r²SCAN run on Ga4AuCa (space group Cmcm, no. 63) finished: absolute value of the nuclear quadrupole coupling constant of gold = 61.1 MHz, highest Au NQR frequency = 30.6 MHz
r²SCAN run on IrLaAs2 (space group R-3m, no. 166) finished: absolute value of the nuclear quadrupole coupling constant of iridium = 90.0 MHz, highest Ir NQR frequency = 45.0 MHz
r²SCAN run on CaIrIn (space group Pnma) finished: absolute value of the nuclear quadrupole coupling constant of iridium = 180 MHz, highest Ir NQR frequency = 102 MHz
r²SCAN run on Ir2MgGe (space group Cmcm, no. 63) finished: absolute value of the nuclear quadrupole coupling constant of iridium = 91.6 MHz, highest Ir NQR frequency = 48.3 MHz
r²SCAN run on post-perovskite calcium iridate finished: absolute value of the nuclear quadrupole coupling constant of iridium = 118 MHz, highest Ir NQR frequency = 64.5 MHz
r²SCAN+rVV10 run on Pd2NiSr8 (space group C2/m, no. 12) finished: absolute value of the nuclear quadrupole coupling constant of palladium = 102 MHz, highest Pd NQR frequency = 29.2 MHz
r²SCAN+U run on Au2CuF12 (space group C2/c, no. 15) finished: absolute value of the nuclear quadrupole coupling constant of gold = 133 MHz, highest Au NQR frequency = 68.5 MHz
r²SCAN+rVV10 run on C28H24HgN2O2S2 (space group P-1) finished: absolute value of the nuclear quadrupole coupling constant of mercury = 659 MHz, highest Hg NQR frequency = 334 MHz